DFT results

Cs3Ga3Te2S4 (space group #15) by r2SCAN+rVV10 → volumetric mass density 4.06 g cm⁻³, decomposition energy ΔEd (compound minus competing phases) 44 meV atom⁻¹, cohesive energy (E_coh) 3.51 eV per atom